crystal; case; method; remark; result
gaseous ZnCl2(AsH3)⁺; doublet, in loosely held pieces, cation of: (arsine)dichlorozinc; ωB97X-D3(BJ); DFT may falsely share the charge between the ion's pieces; "stockholder (Hirshfeld) charge on Zn 0.63 e; min. signed Hirshfeld charge on one Cl atom -0.20 e; highest q_Hirshfeld among the Cl atoms -0.10 e; Hirshfeld spin population on the Zn atom 0.01; lowest Hirshfeld spin population on a single Cl atom 0.00; highest Cl Hirshfeld spin population 0.23"
gaseous ZnMePh⁻; doublet, anion of: methyl(phenyl)zinc; ωB97X-D3(BJ); the ion is at best metastable; "stockholder (Hirshfeld) charge on Zn -0.02 e; q_Hirshfeld(CH₃) -0.43 e; Hirshfeld charge on the phenyl ligand -0.55 e; Hirshfeld spin population on the Zn atom 0.72; Hirshfeld spin population on CH₃ 0.13; Hirshfeld spin population on the phenyl ligand 0.15"